Computed values

crystal & space group & system & method & remark & result \\
\hline
Ti2Fe3As2 & #160 & - & PET-OMat-S (machine-learned potential) & - & bulk modulus 180 GPa \\
Pb2CdS3 & #164 & neutral lead-site vacancy, 24-atom cell, chemical potentials of the pure elements & SCAN & doubtful: it includes the strain energy of another functional's geometry & formation energy 2.6 eV \\
Ti3Al & P63/mmc & (10-10) surface, 4.9 Å film & LAK & doubtful: it includes the strain energy of another functional's geometry & surface energy 2.2 J/m² \\
Nb4Mn5Al (110) surface & #123 & film 4.3 angstroms in thickness & HSE & doubtful & work function 4.3 eV \\
rutile TiO2 & - & oxygen-site bromine, doped with 12.5% bromine & r²SCAN & - & lattice constant a 4.933 Å; lattice constant c 2.966 Å; mean distance from the doped site to its 3 nearest neighbours 2.504 Å; change in volume per atom 14.24 % \\
TiCo8 (110) surface & #139 & film 10.5 angstroms in thickness & r²SCAN & doubtful & net magnetic moment 1.4 μB per atom \\
CoSn2 & I4/mcm & Bi substituting for Co, 1 in 8 & r²SCAN & - & lattice constant a 6.445 Å; lattice constant c 5.665 Å; mean distance from the doped site to its 10 nearest neighbours 3.016 Å; change in volume per atom 8.851 % \\
TlHfS2F (010) surface & #11 & film 7.3 angstroms in thickness & HSE & - & mean distance to the nearest neighbour 2.296 Å; distance between the film's outermost nuclei 7.660 Å; shortest distance between two atoms 1.907 Å \\
VRuRhZn & #216 & vanadium-site titanium, 1/8 substitution & GGA-PBEsol & - & substitution energy -1.0 eV \\
Sc5GeS4 & - & (110) film, about 12 Å thick ({210} on the underlying cubic axes), with In for the outermost Sc & optB88-vdW & - & work function 4.5 eV \\
Y5Pd4Ga (110) surface & #123 & film 9.8 angstroms in thickness & GGA-PBEsol & - & density of states within about 0.2 eV of the Fermi level 0.624 states/eV per atom \\
Si20C19Br & #156 & - & r²SCAN & - & theoretical gap between filled and empty levels 0.037 eV \\
Cr2AlC & R-3m & (11-20) surface, 5.6 Å film & HSE & - & work function 3.9 eV \\
ordered Hf0.2Zr0.8Zn (110) surface & #123 & film 9.3 angstroms in thickness & SOGGA & - & density of states within about 0.2 eV of the Fermi level 0.900 states/eV per atom \\
Mg3SiGe & #26 & - & LAK & - & theoretical band gap 0.0 eV \\
MgPSe3 & - & ultrathin sheet & HSE & - & formation energy -0.7 eV per atom \\
Mn3Co & #123 & - & GGA-PBEsol & doubtful & theoretical band gap 0.0 eV \\
LaYFe2CGe2 (010) surface & #8 & film 10.0 angstroms in thickness & GGA-PBEsol & - & mean distance to the nearest neighbour 2.156 Å; distance between the film's outermost nuclei 8.174 Å; shortest distance between two atoms 1.743 Å \\
TiZrNiSi3 & #6 & - & HSE & - & theoretical band gap 0.0 eV \\
RuRhCoAl (11-20) surface & #156 & film 6.8 angstroms in thickness & HSE & - & work function 4.3 eV \\
Sc4BiSe3 & Pmmm & neutral Sc-on-Bi antisite, 32-atom cell & GGA-PBEsol & - & density of states within about 0.4 eV of the Fermi level 0.674 states/eV per atom \\
In2TeMoO8 (010) surface & #65 & film 6.9 angstroms in thickness & mBEEF & - & theoretical band gap 1.1 eV \\
TaV5W4 & #123 & - & GGA-PBEsol & - & bulk modulus 248 GPa \\
NiSnSb & #166 & antimony-site lead, 1/8 substitution & SOGGA & doubtful & substitution energy 0.4 eV \\